How well do first-principles methods describe SrPd2Ge2 (I4/mmm)?

### Lattice constant a
| source | value | notes |
|---|---|---|
| DFT (PBEsol) | 4.36 Å | calculated |
| r2SCAN meta-GGA | 4.399 Å | calculated |
| DFT (PBE) | 4.451 Å | calculated |
| expt. | 4.422 Å | ThCr2Si2 type, polycrystal, powder X-ray diffraction |